DFT results

rhombohedral lanthanum aluminium oxide in R-3c, No. 167, nitrogen at the oxygen position paired with hydrogen at an interstitial site (N_O–H_i), charge 0, C1 symmetry, local vibrational mode: the highest of 2, mainly a stretch of N-H
functional: r²SCAN
anharmonic fundamental frequency in the independent-mode approximation: 3429 cm^-1
first overtone ν02 (anharmonic): 6708 cm^-1
anharmonically corrected fundamental band position after H-to-D exchange: 2528 cm^-1
anharmonic H/D frequency ratio: 1.356
relative anharmonic correction to the harmonic frequency: -4.1 %

o-hafnium(IV) oxide in Pca21, No. 29, carbon at the oxygen position paired with hydrogen at an interstitial site (C_O–H_i), charge +1, at a 3-fold site of O, C1 symmetry, local vibrational mode: the highest of 4, mainly a stretch of C-H
functional: r²SCAN
anharmonic fundamental frequency in the independent-mode approximation: 2935 cm^-1
first overtone ν02 (anharmonic): 5751 cm^-1
anharmonically corrected fundamental band position after H-to-D exchange: 2173 cm^-1
anharmonic H/D frequency ratio: 1.351
relative anharmonic correction to the harmonic frequency: -3.9 %